Q: What does GAM give for InGa<sub>5</sub>BSb<sub>7</sub> (R3m, No. 160)?
A: The heat of formation is 0.05 eV atom⁻¹.

Task: estimate the PBEsol result for W<sub>2</sub>CoPt (Pmm2, No. 25).
Answer: isotropic Poisson ratio (VRH) 0.282, polycrystalline longitudinal sound velocity 5.352 km s⁻¹, speed of sound (shear waves, polycrystal) 2.947 km s⁻¹ and Debye temperature from elastic wave velocities 405.8 K